Calculated properties

At the r2SCAN+rVV10 level, AlN(0001) having three Al–NH$_2$ and one Al–NH$_3$ per four top-layer Al atoms, with 9.0 Al–NH$_2$ per nm² then converted to Al–Br (cell area 1.00 nm²) (remark: a rebuilt layer, which a real surface needn't reach; the polar slab has an unscreened field) shows a Bader charge before modification (mean), lifted surface Al bonded to 3 added Br of 2.50 e and an average Bader atomic charge after the modification, for lifted surface Al bonded to 3 of the added Br of 2.41 e.
At the r2SCAN+rVV10 level, initially bare 4H-SiC(11-20), after adsorbing 14.9 HF per nm² (1.07 nm² cell) (remark: a rebuilt layer, which a real surface needn't reach) shows a Bader charge before modification (mean), lifted surface Si bonded to 2 added F of 2.74 e and an average Bader atomic charge after the modification, for lifted surface Si bonded to 2 of the added F of 3.16 e.
According to r2SCAN+rVV10, the Ir(100) surface carrying 0.9 adsorbed iodine atoms per nm², with no termination before adsorption (cell area 1.18 nm²) has an initial mean Bader charge of surface Ir later bonded to 1 added I of -0.06 e, a q_Ir from Bader analysis, averaged over surface Ir with 1 bonded added I, after modification of -0.06 e, an initial mean bond distance to back-bonded Ir neighbors, intact bonds, for surface Ir that takes up 1 added I of 2.673 Å and a final mean length of surviving Ir–Ir back bonds at surface Ir coordinated by 1 added I of 2.699 Å.
According to r2SCAN+rVV10, initially bare tetragonal SrTiO3(001), SrO-ended, after replacing 7.4 O per nm² by S (cell area 1.21 nm²) (remark: a rebuilt layer, which a real surface needn't reach) has a Bader charge before modification (mean), lifted surface Sr bonded to 5 added S of 1.61 e and an average Bader atomic charge after the modification, for lifted surface Sr bonded to 5 of the added S of 1.54 e.
According to r2SCAN+rVV10, the Au(100) surface carrying 5.9 adsorbed hydrogen atoms per nm², with no termination before adsorption (cell area 1.34 nm²) has an initial mean Bader charge of surface Au later bonded to 1 added H of -0.05 e, a q_Au from Bader analysis, averaged over surface Au with 1 bonded added H, after modification of 0.02 e, an initial mean bond distance to back-bonded Au neighbors, intact bonds, for surface Au that takes up 1 added H of 2.891 Å and a final mean length of surviving Au–Au back bonds at surface Au coordinated by 1 added H of 2.913 Å.
According to r2SCAN+rVV10, HBr/anatase-TiO$_2$(001) (coverage 3.1 nm⁻², clean starting surface) (cell area 1.28 nm²) (remark: a rebuilt layer, which a real surface needn't reach; the starting surface has a lower form) has an initial mean Bader charge of surface O later bonded to 1 added H of -1.10 e, a q_O from Bader analysis, averaged over surface O with 1 bonded added H, after modification of -1.15 e, a mean O–Ti back-bond length before modification, for back bonds that stay intact, surface O bonded to 1 of the added H of 1.742 Å and a post-modification average O–Ti back-bond distance (unbroken bonds) at surface O sites with 1 added H of 1.769 Å.
At the r2SCAN+rVV10 level, β-Si$_3$N$_4$(10$\bar{1}$0) (4.5 NH$_2$/nm², 4.5 NH/nm²) after Br substitution of 4.5 NH$_2$/nm² (cell area 1.32 nm²) shows an initial mean Bader charge of surface Si later bonded to 1 added Br of 3.21 e, a q_Si from Bader analysis, averaged over surface Si with 1 bonded added Br, after modification of 3.10 e, a mean Si–N back-bond length before modification, for back bonds that stay intact, surface Si bonded to 1 of the added Br of 1.733 Å and a post-modification average Si–N back-bond distance (unbroken bonds) at surface Si sites with 1 added Br of 1.722 Å.
At the r2SCAN+rVV10 level, HCl/a-InGaZnO$_4$ (coverage 3.4 nm⁻², clean starting surface) (cell area 1.16 nm²) (remark: a rebuilt layer, which a real surface needn't reach; one patch of a glass that a learned potential made) shows an initial mean Bader charge of surface O later bonded to 1 added H of -1.24 e, a q_O from Bader analysis, averaged over surface O with 1 bonded added H, after modification of -1.26 e, a mean length of the intact back bonds to Ga, In, Zn before the modification (surface O bonded to 1 H of the added atoms) of 1.891 Å and a mean length of the intact back bonds to Ga, In, Zn after the modification (surface O bonded to 1 H of the added atoms) of 1.994 Å.
At the r2SCAN+rVV10 level, reconstructed α-cristobalite SiO$_2$(101) bearing NH$_2$, after adsorption of 2.5 HCl/nm² (cell area 1.63 nm²) (remark: the surface is metastable, as it has a lower form) shows an initial mean Bader charge of surface Si later bonded to 1 added Cl of 3.33 e, a q_Si from Bader analysis, averaged over surface Si with 1 bonded added Cl, after modification of 3.29 e, a mean Si–O back-bond length before modification, for back bonds that stay intact, surface Si bonded to 1 of the added Cl of 1.621 Å and a post-modification average Si–O back-bond distance (unbroken bonds) at surface Si sites with 1 added Cl of 1.607 Å.
At the r2SCAN+rVV10 level, initially bare α-Al2O3(0001), after replacing 2.9 O per nm² by S (1.37 nm² cell) (remark: a rebuilt layer, which a real surface needn't reach) shows a Bader charge before modification (mean), lifted surface Al bonded to 1 added S of 2.60 e, an average Bader atomic charge after the modification, for lifted surface Al bonded to 1 of the added S of 2.49 e, a mean bond length before surface treatment for the retained back bonds to oxygen of a lifted surface aluminum atom binding 1 added S of 1.798 Å and a final mean length of the Al–O back bonds that survive modification, for surface Al lifted and bonded to 1 added S of 1.767 Å.
At the r2SCAN+rVV10 level, the Rh(100) surface carrying 7.0 adsorbed hydrogen atoms per nm², with no termination before adsorption (cell area 1.15 nm²) (remark: its electronic state is in doubt) shows an initial mean Bader charge of surface Rh later bonded to 2 added H of -0.04 e, a q_Rh from Bader analysis, averaged over surface Rh with 2 bonded added H, after modification of 0.09 e, an initial mean bond distance to back-bonded Rh neighbors, intact bonds, for surface Rh that takes up 2 added H of 2.650 Å and a final mean length of surviving Rh–Rh back bonds at surface Rh coordinated by 2 added H of 2.667 Å.
At the r2SCAN+rVV10 level, initially bare rutile GeO2(110), after replacing 1.9 O per nm² by 2 Cl each (1.07 nm² cell) (remark: sensitive to the slab's thickness) shows an initial mean Bader charge of surface Ge later bonded to 1 added Cl of 2.54 e, a q_Ge from Bader analysis, averaged over surface Ge with 1 bonded added Cl, after modification of 2.48 e, a mean Ge–O back-bond length before modification, for back bonds that stay intact, surface Ge bonded to 1 of the added Cl of 1.907 Å and a post-modification average Ge–O back-bond distance (unbroken bonds) at surface Ge sites with 1 added Cl of 1.908 Å.
At the r2SCAN+rVV10 level, the Pd(100) surface carrying 9.9 adsorbed chlorine atoms per nm², with no termination before adsorption (cell area 1.21 nm²) (remark: its electronic state is in doubt; r2SCAN+rVV10's magnetism here may be an artefact) shows an initial mean Bader charge of surface Pd later bonded to 2 added Cl of -0.03 e, a q_Pd from Bader analysis, averaged over surface Pd with 2 bonded added Cl, after modification of 0.27 e, an initial mean bond distance to back-bonded Pd neighbors, intact bonds, for surface Pd that takes up 2 added Cl of 2.745 Å and a final mean length of surviving Pd–Pd back bonds at surface Pd coordinated by 2 added Cl of 2.759 Å.